Relaxed structures from a DFT study of the Sb vacancy at the Al core of the 30° Shockley partial in AlSb (F-43m)

They can include metastable forms and reference structures, such as a clean host or a free molecule. Learned potentials proposed many of the starting structures, and made any amorphous part.

The defect in the perfect supercell (Al288Sb287, charge -2, net moment 1 μB), relaxed in r2SCAN:
575
Lattice="22.7057 -21.4071 0 22.7057 21.4071 0 0 0 17.4789" pbc="T T T"
Al 25.221 -17.844 0.003
Sb 25.226 -15.171 0.008
Al 20.18 -14.278 0.002
Al 27.751 -14.274 0.012
Sb 20.187 -11.599 0.005
Sb 27.741 -11.611 0.023
Al 15.139 -10.703 0.001
Al 22.715 -10.706 0.009
Al 30.26 -10.713 0.003
Sb 30.294 -8.055 0.029
Sb 15.14 -8.025 0.004
Sb 22.727 -8.029 0.006
Al 10.088 -7.131 -0.001
Al 17.666 -7.132 0.006
Al 25.263 -7.146 0.001
Sb 10.089 -4.453 0.002
Sb 17.662 -4.455 0.007
Sb 25.243 -4.467 0.002
Al 12.613 -3.556 0.005
Al 20.19 -3.568 0.006
Sb 5.041 -0.886 -0.001
Sb 12.612 -0.88 0.008
Sb 20.185 -0.891 0.005
Al 7.564 0.016 0.004
Al 15.134 0.022 0.008
Al 22.712 -0.003 0.001
Sb 7.569 2.691 0.009
Sb 15.129 2.699 0.008
Sb 22.707 2.674 0
Al 10.089 3.6 0.012
Al 17.656 3.583 0.004
Sb 10.09 6.271 0.019
Sb 17.651 6.255 -0.001
Al 12.595 7.207 0.008
Sb 12.58 9.875 0.021
Al 15.09 10.757 0.009
Sb 34.02 -8.057 2.138
Al 36.547 -7.198 2.08
Sb 36.553 -4.506 2.129
Al 31.601 -3.718 2.06
Al 39.064 -3.6 2.149
Sb 31.557 -1 2.135
Al 34.058 -0.049 2.144
Sb 18.836 13.383 2.107
Al 21.375 14.261 2.147
Al 21.436 -17.847 2.182
Sb 21.443 -15.169 2.188
Sb 29.014 -15.161 2.201
Al 16.396 -14.28 2.181
Al 23.968 -14.275 2.192
Sb 16.4 -11.599 2.186
Sb 23.968 -11.599 2.199
Sb 31.541 -11.587 2.205
Al 11.352 -10.703 2.182
Al 18.925 -10.705 2.19
Al 26.495 -10.71 2.204
Sb 11.353 -8.025 2.185
Sb 18.93 -8.026 2.191
Sb 26.503 -8.036 2.199
Al 29.038 -7.157 2.195
Al 13.878 -7.13 2.189
Al 21.46 -7.139 2.191
Sb 6.301 -4.456 2.18
Sb 13.875 -4.453 2.191
Sb 21.452 -4.462 2.191
Sb 29.032 -4.483 2.174
Al 8.824 -3.559 2.186
Al 16.4 -3.558 2.192
Al 23.981 -3.577 2.186
Sb 1.248 -0.899 2.177
Sb 8.827 -0.883 2.188
Sb 16.396 -0.881 2.193
Sb 23.973 -0.898 2.186
Sb 39.088 -0.917 2.163
Al 3.772 -0.001 2.184
Al 11.35 0.018 2.193
Al 18.923 0.005 2.191
Al 26.501 -0.014 2.177
Al 41.607 -0.018 2.171
Sb 34.057 2.64 2.165
Sb 3.78 2.674 2.189
Sb 11.35 2.693 2.196
Sb 18.919 2.68 2.188
Sb 26.494 2.666 2.179
Sb 41.619 2.663 2.177
Al 36.576 3.545 2.169
Al 6.304 3.575 2.196
Al 13.871 3.601 2.195
Al 21.444 3.569 2.185
Al 29.02 3.552 2.173
Sb 21.44 6.245 2.181
Sb 29.015 6.233 2.177
Sb 36.58 6.228 2.177
Sb 13.862 6.275 2.19
Al 23.964 7.134 2.179
Al 31.536 7.13 2.176
Al 8.831 7.156 2.208
Al 16.387 7.157 2.183
Sb 16.386 9.828 2.171
Sb 23.96 9.811 2.174
Sb 31.535 9.809 2.179
Al 11.382 10.693 2.248
Al 18.901 10.711 2.176
Al 26.483 10.701 2.175
Sb 26.48 13.378 2.172
Al 29.003 14.273 2.178
Sb 21.416 16.938 2.16
Al 23.941 17.83 2.172
Al 32.808 -7.165 4.341
Sb 32.799 -4.489 4.331
Sb 40.347 -4.472 4.338
Al 35.322 -3.601 4.321
Sb 35.317 -0.916 4.341
Al 30.302 -0.057 4.321
Al 37.835 -0.018 4.348
Sb 30.285 2.634 4.344
Al 32.801 3.547 4.348
Sb 15.113 13.373 4.3
Sb 22.673 13.38 4.333
Al 17.633 14.255 4.331
Sb 22.701 -18.735 4.368
Al 25.224 -17.839 4.374
Sb 17.66 -15.168 4.367
Sb 25.229 -15.164 4.38
Al 20.183 -14.274 4.373
Al 27.754 -14.269 4.385
Sb 12.616 -11.599 4.366
Sb 20.185 -11.596 4.378
Sb 27.757 -11.596 4.392
Al 15.14 -10.703 4.371
Al 22.712 -10.706 4.384
Al 30.288 -10.711 4.39
Sb 15.144 -8.024 4.375
Sb 22.716 -8.029 4.383
Sb 30.277 -8.037 4.396
Al 10.086 -7.131 4.369
Al 17.672 -7.131 4.38
Al 25.245 -7.144 4.383
Sb 10.087 -4.454 4.371
Sb 17.662 -4.452 4.379
Sb 25.244 -4.467 4.371
Al 5.032 -3.568 4.365
Al 12.611 -3.557 4.375
Al 20.191 -3.569 4.377
Al 27.777 -3.585 4.359
Sb 5.038 -0.892 4.369
Sb 12.611 -0.881 4.378
Sb 20.185 -0.892 4.376
Sb 27.763 -0.907 4.361
Sb 42.878 -0.9 4.356
Al 7.562 0.006 4.375
Al 15.134 0.017 4.379
Al 22.713 -0.004 4.372
Al 45.399 -0.005 4.363
Sb 7.566 2.68 4.381
Sb 15.13 2.692 4.381
Sb 22.706 2.673 4.37
Sb 37.84 2.663 4.357
Al 10.09 3.58 4.385
Al 17.657 3.578 4.374
Al 25.232 3.561 4.365
Al 40.361 3.56 4.362
Sb 10.09 6.25 4.393
Sb 25.227 6.239 4.364
Sb 32.799 6.23 4.358
Sb 17.653 6.251 4.367
Al 12.618 7.138 4.4
Al 20.176 7.141 4.365
Al 27.751 7.129 4.361
Al 35.321 7.128 4.361
Sb 12.619 9.801 4.436
Sb 20.175 9.816 4.359
Sb 27.748 9.808 4.361
Al 15.136 10.702 4.369
Al 22.695 10.703 4.359
Al 30.27 10.703 4.363
Sb 30.267 13.381 4.364
Al 25.201 14.267 4.351
Sb 25.214 16.945 4.357
Al 20.16 17.828 4.35
Al 36.58 -7.148 6.498
Sb 36.576 -4.469 6.52
Al 31.552 -3.586 6.521
Al 39.096 -3.581 6.528
Sb 1.256 -0.893 6.549
Sb 31.542 -0.907 6.533
Sb 39.1 -0.9 6.537
Al 34.065 -0.016 6.529
Al 41.619 -0.006 6.543
Sb 26.496 2.665 6.548
Sb 34.061 2.665 6.538
Sb 41.626 2.673 6.548
Al 29.025 3.544 6.532
Al 36.582 3.561 6.542
Sb 29.017 6.227 6.54
Sb 36.584 6.241 6.548
Al 23.962 7.135 6.548
Al 31.537 7.129 6.542
Sb 23.96 9.812 6.546
Sb 31.535 9.808 6.546
Al 18.917 10.702 6.549
Al 26.483 10.701 6.547
Sb 18.914 13.378 6.52
Sb 26.471 13.379 6.54
Al 21.432 14.266 6.532
Al 28.997 14.272 6.548
Sb 21.433 16.944 6.537
Al 23.954 17.837 6.545
Al 21.442 -17.84 6.554
Sb 21.447 -15.163 6.559
Sb 29.017 -15.156 6.572
Al 16.401 -14.272 6.553
Al 23.972 -14.269 6.566
Sb 16.404 -11.593 6.558
Sb 23.977 -11.593 6.57
Sb 31.541 -11.588 6.588
Al 11.352 -10.703 6.55
Al 18.93 -10.701 6.564
Al 26.507 -10.704 6.58
Sb 11.351 -8.024 6.554
Sb 18.938 -8.023 6.567
Sb 26.506 -8.028 6.575
Sb 34.057 -8.027 6.554
Al 13.876 -7.129 6.558
Al 21.471 -7.137 6.577
Al 29.035 -7.145 6.587
Sb 6.298 -4.458 6.551
Sb 13.874 -4.451 6.561
Sb 21.456 -4.46 6.563
Sb 29.024 -4.468 6.554
Al 8.822 -3.562 6.557
Al 16.398 -3.554 6.564
Al 23.986 -3.577 6.56
Sb 8.825 -0.886 6.561
Sb 16.393 -0.875 6.569
Sb 23.977 -0.899 6.556
Al 3.778 0.003 6.555
Al 11.348 0.013 6.566
Al 18.922 0.006 6.561
Al 26.506 -0.014 6.55
Sb 3.784 2.679 6.56
Sb 11.35 2.687 6.573
Sb 18.917 2.681 6.561
Al 6.307 3.577 6.566
Al 13.875 3.581 6.577
Al 21.443 3.57 6.556
Sb 13.874 6.25 6.589
Sb 21.438 6.246 6.553
Al 8.838 7.148 6.581
Al 16.397 7.139 6.559
Sb 16.398 9.811 6.554
Al 11.363 10.708 6.612
Al 22.7 -21.406 8.735
Sb 22.708 -18.728 8.74
Al 25.231 -17.831 8.746
Sb 17.666 -15.161 8.739
Al 20.191 -14.267 8.746
Sb 12.615 -11.594 8.736
Sb 20.197 -11.589 8.749
Al 15.139 -10.701 8.741
Sb 15.14 -8.023 8.743
Al 10.085 -7.131 8.738
Al 17.666 -7.13 8.747
Sb 10.087 -4.453 8.742
Sb 17.663 -4.452 8.747
Sb 25.246 -4.465 8.749
Sb 32.806 -4.46 8.712
Sb 40.36 -4.462 8.716
Al 5.035 -3.564 8.738
Al 12.611 -3.555 8.747
Al 20.192 -3.566 8.747
Al 27.776 -3.586 8.749
Al 35.331 -3.579 8.718
Sb 5.041 -0.887 8.742
Sb 20.187 -0.889 8.745
Sb 27.764 -0.905 8.739
Sb 35.323 -0.898 8.717
Sb 42.886 -0.893 8.728
Al 7.564 0.013 8.747
Al 22.715 -0.003 8.741
Al 30.288 -0.013 8.725
Al 37.843 -0.006 8.724
Sb 22.709 2.675 8.739
Sb 30.279 2.667 8.726
Sb 37.845 2.674 8.728
Al 17.656 3.577 8.748
Al 25.235 3.562 8.734
Al 32.801 3.562 8.723
Al 40.367 3.568 8.735
Sb 17.652 6.248 8.749
Sb 25.229 6.24 8.733
Sb 32.799 6.241 8.729
Al 20.175 7.14 8.741
Al 27.755 7.124 8.728
Al 35.322 7.134 8.733
Sb 20.173 9.815 8.741
Sb 27.75 9.805 8.73
Al 15.137 10.705 8.74
Al 22.694 10.703 8.734
Al 30.271 10.702 8.732
Sb 15.148 13.378 8.673
Sb 22.688 13.38 8.728
Sb 30.266 13.38 8.733
Al 17.659 14.266 8.709
Al 25.211 14.269 8.731
Sb 25.218 16.947 8.732
Al 20.172 17.835 8.724
Sb 25.238 -15.156 8.751
Al 27.763 -14.258 8.76
Sb 27.772 -11.584 8.767
Al 22.727 -10.699 8.76
Al 30.305 -10.695 8.788
Sb 22.748 -8.023 8.765
Sb 30.302 -8.021 8.777
Al 25.292 -7.142 8.787
Al 32.828 -7.136 8.766
Sb 12.61 -0.878 8.753
Al 15.131 0.026 8.759
Sb 7.569 2.688 8.753
Sb 15.124 2.705 8.776
Al 10.092 3.592 8.759
Sb 10.095 6.265 8.771
Al 12.619 7.166 8.778
Sb 12.61 9.835 8.81
Al 21.448 -17.834 10.925
Sb 21.458 -15.155 10.93
Sb 29.028 -15.141 10.946
Al 16.401 -14.271 10.923
Al 23.985 -14.258 10.939
Sb 16.403 -11.593 10.926
Sb 24 -11.582 10.944
Al 11.352 -10.703 10.922
Al 18.928 -10.7 10.931
Sb 11.351 -8.024 10.923
Sb 18.932 -8.023 10.931
Al 36.6 -7.161 10.861
Al 13.875 -7.13 10.928
Al 21.462 -7.136 10.937
Sb 6.302 -4.455 10.923
Sb 13.875 -4.452 10.93
Sb 21.454 -4.459 10.932
Sb 29.04 -4.471 10.934
Sb 36.575 -4.469 10.904
Al 8.825 -3.555 10.928
Al 16.4 -3.558 10.932
Al 23.984 -3.573 10.934
Al 31.562 -3.583 10.911
Al 39.086 -3.578 10.901
Sb 1.256 -0.89 10.922
Sb 8.829 -0.877 10.933
Sb 16.397 -0.881 10.937
Sb 23.975 -0.895 10.927
Sb 31.546 -0.901 10.909
Sb 39.104 -0.895 10.908
Al 3.779 0.009 10.927
Al 11.351 0.027 10.938
Al 18.924 0.007 10.931
Al 26.504 -0.01 10.924
Al 34.065 -0.005 10.904
Al 41.622 -0.002 10.914
Sb 3.788 2.686 10.932
Sb 11.35 2.705 10.949
Sb 18.92 2.682 10.933
Sb 26.495 2.669 10.92
Sb 34.061 2.674 10.909
Sb 41.631 2.677 10.919
Al 6.312 3.592 10.939
Al 21.446 3.569 10.925
Al 29.022 3.553 10.917
Al 36.584 3.564 10.915
Sb 21.442 6.245 10.924
Sb 29.015 6.234 10.917
Sb 36.584 6.243 10.918
Al 23.965 7.134 10.919
Al 31.537 7.131 10.916
Al 16.384 7.152 10.932
Sb 16.378 9.818 10.937
Sb 23.962 9.811 10.919
Sb 31.535 9.81 10.918
Al 18.897 10.707 10.925
Al 26.485 10.7 10.916
Sb 18.886 13.381 10.919
Sb 26.48 13.379 10.917
Al 21.411 14.265 10.915
Al 29.003 14.274 10.92
Sb 21.429 16.944 10.914
Al 23.951 17.838 10.918
Sb 31.568 -11.555 10.98
Al 26.535 -10.687 10.964
Al 34.104 -10.651 11.03
Sb 26.598 -8.012 10.974
Sb 34.071 -7.982 10.97
Al 29.175 -7.147 11.047
Al 13.861 3.636 10.962
Sb 13.842 6.322 11.002
Al 8.845 7.183 10.96
Sb 22.711 -18.726 13.111
Al 25.235 -17.821 13.117
Sb 17.665 -15.163 13.108
Sb 25.255 -15.143 13.123
Al 20.188 -14.269 13.113
Al 27.783 -14.23 13.135
Sb 12.615 -11.596 13.107
Sb 20.191 -11.592 13.115
Sb 27.823 -11.553 13.143
Al 15.139 -10.702 13.111
Al 22.719 -10.701 13.121
Sb 15.14 -8.024 13.112
Sb 22.73 -8.025 13.118
Al 10.087 -7.13 13.109
Al 17.666 -7.131 13.116
Al 25.265 -7.144 13.124
Sb 10.089 -4.453 13.111
Sb 17.663 -4.454 13.117
Sb 25.248 -4.465 13.116
Sb 32.827 -4.466 13.078
Sb 40.34 -4.468 13.089
Al 5.037 -3.56 13.107
Al 12.612 -3.556 13.115
Al 20.19 -3.567 13.116
Al 27.782 -3.584 13.121
Al 35.324 -3.554 13.105
Sb 5.046 -0.881 13.111
Sb 12.612 -0.879 13.119
Sb 20.186 -0.89 13.115
Sb 27.763 -0.904 13.108
Sb 35.33 -0.879 13.086
Sb 42.879 -0.897 13.101
Al 7.568 0.025 13.117
Al 15.134 0.023 13.12
Al 22.713 -0.002 13.112
Al 30.294 -0.031 13.108
Al 37.844 -0.004 13.097
Al 45.401 0.002 13.107
Sb 7.578 2.704 13.123
Sb 15.131 2.699 13.126
Sb 22.708 2.675 13.11
Sb 30.282 2.654 13.103
Sb 37.848 2.675 13.1
Al 10.097 3.626 13.133
Al 17.657 3.585 13.117
Al 25.233 3.563 13.105
Al 32.801 3.557 13.099
Al 40.366 3.566 13.105
Sb 25.229 6.24 13.104
Sb 32.798 6.237 13.101
Sb 10.104 6.305 13.149
Sb 17.649 6.257 13.118
Al 20.173 7.142 13.108
Al 27.753 7.129 13.102
Al 35.321 7.132 13.104
Sb 20.169 9.816 13.108
Sb 27.75 9.808 13.102
Al 15.07 10.73 13.1
Al 22.69 10.703 13.103
Al 30.272 10.703 13.104
Sb 15.061 13.39 13.091
Sb 22.683 13.38 13.101
Sb 30.269 13.381 13.105
Al 17.582 14.265 13.101
Al 25.208 14.27 13.102
Sb 25.22 16.949 13.102
Al 20.153 17.831 13.097
Al 30.365 -10.628 13.201
Sb 30.591 -7.96 13.217
Al 12.582 7.336 13.187
Sb 12.504 10.043 13.357
Al 33.331 -7.106 13.461
Al 35.791 -7.445 14.918
Sb 36.479 -4.682 15.224
Al 21.429 -17.853 15.293
Sb 21.443 -15.173 15.297
Sb 29.068 -15.1 15.314
Al 16.399 -14.275 15.293
Al 23.969 -14.272 15.302
Sb 16.401 -11.596 15.296
Sb 23.978 -11.596 15.304
Al 11.352 -10.703 15.292
Al 18.927 -10.703 15.3
Al 26.509 -10.702 15.309
Sb 11.352 -8.025 15.293
Sb 18.931 -8.025 15.3
Sb 26.54 -8.028 15.299
Al 29.097 -7.172 15.297
Al 13.877 -7.13 15.297
Al 21.461 -7.138 15.302
Sb 6.302 -4.455 15.291
Sb 13.875 -4.453 15.299
Sb 21.453 -4.46 15.3
Sb 29.046 -4.485 15.294
Al 38.982 -3.676 15.259
Al 8.825 -3.557 15.296
Al 16.4 -3.558 15.301
Al 23.982 -3.575 15.297
Al 31.596 -3.637 15.291
Sb 39.062 -0.969 15.273
Sb 1.26 -0.887 15.289
Sb 8.829 -0.88 15.3
Sb 16.396 -0.88 15.303
Sb 23.974 -0.897 15.296
Sb 31.55 -0.942 15.29
Al 3.784 0.019 15.294
Al 11.351 0.023 15.303
Al 18.923 0.007 15.3
Al 26.502 -0.011 15.292
Al 34.062 -0.022 15.278
Al 41.583 -0.042 15.283
Sb 41.612 2.646 15.288
Sb 3.802 2.7 15.299
Sb 11.352 2.698 15.309
Sb 18.92 2.682 15.3
Sb 26.494 2.668 15.29
Sb 34.059 2.661 15.283
Al 6.327 3.623 15.305
Al 13.867 3.617 15.305
Al 21.444 3.571 15.295
Al 29.021 3.552 15.286
Al 36.579 3.557 15.285
Sb 21.44 6.246 15.292
Sb 29.015 6.233 15.287
Sb 36.582 6.237 15.289
Sb 13.858 6.293 15.309
Al 23.963 7.134 15.288
Al 31.537 7.13 15.287
Al 16.384 7.173 15.301
Al 8.889 7.286 15.328
Sb 16.359 9.84 15.294
Sb 23.961 9.811 15.286
Sb 31.535 9.809 15.288
Al 18.881 10.706 15.286
Al 26.483 10.701 15.286
Sb 18.87 13.381 15.278
Sb 26.479 13.379 15.285
Al 21.397 14.265 15.282
Al 29.003 14.274 15.289
Sb 21.427 16.943 15.279
Al 23.95 17.84 15.285
Sb 31.71 -11.427 15.364
Al 34.088 -9.863 15.673
Al 32.953 -7.651 17.123
Sb 14.883 13.405 17.232
Sb 32.839 -4.783 17.369
Sb 40.312 -4.495 17.439
Al 35.279 -3.68 17.387
Sb 35.304 -0.975 17.445
Al 17.46 14.233 17.401
Sb 22.697 -18.743 17.477
Sb 17.657 -15.177 17.476
Sb 12.615 -11.597 17.477
Al 5.034 -3.563 17.475
Al 27.777 -3.592 17.467
Sb 27.763 -0.909 17.474
Sb 42.866 -0.914 17.464
Al 30.294 -0.032 17.464
Al 37.815 -0.048 17.452
Al 45.389 -0.014 17.471
Sb 37.832 2.641 17.464
Sb 30.28 2.652 17.47
Al 40.352 3.548 17.47
Al 25.232 3.562 17.475
Al 32.8 3.555 17.467
Sb 25.228 6.24 17.473
Sb 32.798 6.235 17.471
Al 20.174 7.143 17.476
Al 27.752 7.129 17.471
Al 35.32 7.13 17.473
Sb 20.166 9.817 17.468
Sb 27.75 9.807 17.471
Al 22.688 10.702 17.468
Al 30.272 10.703 17.473
Sb 22.682 13.378 17.46
Sb 30.27 13.381 17.474
Al 25.206 14.269 17.468
Sb 25.217 16.947 17.469
Al 20.13 17.812 17.455
